{"formula": "monoclinic ZrO2", "sg": "P21/c", "case": "Tc on Zr's site, charge -3, spin 1, about C1 symmetry, nucleus: O with 1 Tc at 1.98 Å and 2 Zr at 1.99 to 2.11 Å, 1.98 Å from the atom with the most spin", "xc": "hybrid DFT (HSE06)", "remark": "this charge is never the stable one; the ground state is unsure", "¹⁷O hyperfine coupling (A_xx + A_yy + A_zz)/3 [MHz]": -2.44, "uniaxial hyperfine constant b of the oxygen-17 nucleus (A∥ = a + 2b) [MHz]": 3.31, "C_Q(¹⁷O) [MHz]": -1.48, "EFG asymmetry (V_xx − V_yy)/V_zz": 0.71, "atomic spin population (Voronoi partitioning) [electrons]": 0.103, "net s-electron spin within the atom's projector augmented-wave sphere [electrons]": 0.001}
{"formula": "HfO2", "sg": "Pca21", "case": "F on O's site next to a vacancy of O, charge 0, spin 1/2, on the O site with 3 Hf at a mean 2.10 Å and the O site with 4 Hf at a mean 2.18 Å, about C1 symmetry, nucleus: O with 3 Hf at 2.03 to 2.12 Å, 4.37 Å from the atom with the most spin", "xc": "hybrid DFT (HSE06)", "remark": "the electron may be partly the host's own", "¹⁷O hyperfine coupling (A_xx + A_yy + A_zz)/3 [MHz]": -6.04, "uniaxial hyperfine constant b of the oxygen-17 nucleus (A∥ = a + 2b) [MHz]": -1.88, "C_Q(¹⁷O) [MHz]": 1.49, "EFG asymmetry (V_xx − V_yy)/V_zz": 0.77, "atomic spin population (Voronoi partitioning) [electrons]": 0.028, "net s-electron spin within the atom's projector augmented-wave sphere [electrons]": 0.001}
{"formula": "α-Al₂O₃", "case": "zinc–vacancy defect pair (Zn_Al–V_O), charge +2, spin 1/2, about C1 symmetry, nucleus: O with 3 Al at 1.85 to 1.99 Å and 1 Zn at 1.90 Å, 3.87 Å from the atom with the most spin, mean of 2 alike", "xc": "DD-PBE0 on HSE06 geometries", "¹⁷O hyperfine coupling (A_xx + A_yy + A_zz)/3 [MHz]": -28.2, "uniaxial hyperfine constant b of the oxygen-17 nucleus (A∥ = a + 2b) [MHz]": -33.4, "C_Q(¹⁷O) [MHz]": -5.68, "atomic spin population (Voronoi partitioning) [electrons]": 0.194}
{"formula": "ordered Hf₀.₅Zr₀.₅O₂", "sg": "No. 7", "case": "nitrogen–tungsten defect pair (N_O–W_Hf), polar orthorhombic phase, Hf and Zr in alternate (001) planes, charge -1, spin 1, on the O site with 2 Hf and 2 Zr at a mean 2.19 Å, about C1 symmetry, nucleus: O with 1 W at 2.06 Å, 1 Hf at 2.13 Å and 1 Zr at 2.14 Å, 2.06 Å from the atom with the most spin", "xc": "r2SCAN on HSE06 geometries", "remark": "in a test radical the isotropic part was over 25% off the all-electron value", "¹⁷O hyperfine coupling (A_xx + A_yy + A_zz)/3 [MHz]": -1.31, "uniaxial hyperfine constant b of the oxygen-17 nucleus (A∥ = a + 2b) [MHz]": 1.69}